{"compound": "TiNb", "space_group": "I4/mmm, tetragonal", "method": "DFT (PBEsol)", "atomic volume [Å³/atom]": 17.0}